Calculated properties

compound; symmetry; method; remark; net magnetization [Bohr magnetons per atom]
Ag2HgSnSeS3; Cm; r²SCAN; -; 0.00
Tm2Hg; I4/mmm; r2SCAN+rVV10; 4f moments left out; 0.41
orthorhombic Tb3ReB7; No. 63; r²SCAN; 4f moments left out; 0.00
Ba2ZnWO6; Fm-3m; r2SCANh; -; 0.00
hexagonal NiRh3; No. 194; r²SCAN; -; 0.79
monoclinic ScHf6N; No. 15; r²SCAN; -; 0.00
orthorhombic Y3Ag3Al8; No. 71; r²SCAN; -; 0.00
monoclinic Ge5Se6; No. 12; r²SCAN; -; 0.00
hexagonal FeAl6Ge2; No. 189; r²SCAN; the magnetic order is undecided; 0.00
In2TeSe; P-6m2; r2SCAN+rVV10; -; 0.00
tetragonal RbRhBi3; No. 107; r2SCAN+rVV10; -; 0.00
orthorhombic LaGaOSe2; No. 29; r²SCAN; -; 0.00
BaSrCaP2; Cmc21; r2SCAN+rVV10; -; 0.00
orthorhombic Mg2CdZn2S5; No. 44; r2SCAN+rVV10; -; 0.00
trigonal lithium strontium orthosilicate; No. 152; r2SCAN+rVV10; -; 0.00
monoclinic AlCrW2O8; No. 13; r2SCAN+U; -; 0.00